Computed values

According to r2SCAN+D3, cubic barium difluoride has a cell parameter a of 6.177 Å. As measured, it has a = 6.196 Å (fluorite, 298 K).